DFT results

Calculations on TaW2Ge3Si3 in Cm with PBEsol yield a density of states within about 0.2 eV of the Fermi level of 0.252 states/eV per atom.

Calculations on CoAgAl6 in P-6m2 with RPBE yield a density of states within about 0.2 eV of the Fermi level of 0.501 states/eV per atom.

With PBE, we obtain for ZnHfH6 in R-3m (at 20 GPa) a density of states within about 0.2 eV of the Fermi level of 0.061 states/eV per atom.

With r2SCAN, we obtain for HfTi3Si4 in Pm (-1.5% biaxial strain in the (001) plane) a density of states within about 0.2 eV of the Fermi level of 0.275 states/eV per atom, an energy relative to the unstrained cell of 7.018 meV/atom and a mean in-plane stress, positive in tension of -4.664 GPa.